La2RhCo3As4 in C222, Si substituting for As (site 1 of 3), 1 in 12 by PBEsol+DMFT → highest long-lived on-site d-electron moment in the paramagnetic (PM) phase 0.696 μ_B, largest equal-time local magnetic moment of any d shell 1.546 μ_B
HfPdNiAl in No. 164 by MACE-MPA-0 (machine-learned potential) → B_0 157 GPa
Fe₂CoNi in No. 160, (11-20) face, 3.7 Å film by r2SCAN+rVV10 → computed band-gap energy 0.0 eV
MoNi₈ in No. 139 by MACE-MPA-0 (machine-learned potential) → frequency of the lowest Γ-point optical mode (negative values denote imaginary frequencies) 146.3 cm-1
In₃Ga₃As₅Sb in No. 25, Bi substitutional on Sb, 1 in 4 by optPBE-vdW (remark: doubtful: it includes the strain energy of another functional's geometry) → substitution energy 0.4 eV
Rh₃Pt in No. 194, neutral Pt vacancy, 24-atom cell by r2SCAN meta-GGA → average DOS within approximately ±0.4 eV of the Fermi level 1.697 states/eV per atom
Cd3ZnSTe3 in R3m by Stillinger-Weber (force field) → B_0 49 GPa
Hg3S2Te in Cc, (010) surface, 6.5 Å film by HSE06 hybrid DFT → computed band-gap energy 1.7 eV
monazite-type strontium selenate, (001) face, 10.4 Å film by GGA-PBEsol → CBM depth below vacuum 3.8 eV
La5Ga2Sn in I4/mcm, neutral La vacancy (14-fold site), 32-atom cell by HSE06 hybrid DFT → average DOS within approximately ±0.4 eV of the Fermi level 0.787 states/eV per atom
BaMg3 in P63/mmc, (0001) surface, 8.0 Å film by HSE06 hybrid DFT (remark: doubtful: it includes the strain energy of another functional's geometry) → γ_surf 0.5 J/m²
Ca₂AuN in No. 63, (110) face, 6.8 Å film by GGA-PBEsol → valence band maximum below the vacuum level 2.6 eV
ScCr₃W₂ in No. 8 by r2SCAN meta-GGA (remark: doubtful) → enthalpy of mixing ΔH_mix from the C2/m end members ScCr₅ and ScW₅ 53.17 meV per atom
Na2TiO3 in C2/c by TASK → computed band-gap energy 4.8 eV
alpha-rubidium azide, Na substitutional on Rb, 1 in 8 by PBEsol+D3 (remark: doubtful: it includes the strain energy of another functional's geometry) → substitution energy 0.8 eV
Mg3ZnO4 in Cm, Au substituting for Mg (site 1 of 3), 1 in 12 by MS0 → total magnetic moment per cell 0.999 μ_B, largest on-site spin moment 0.375 μ_B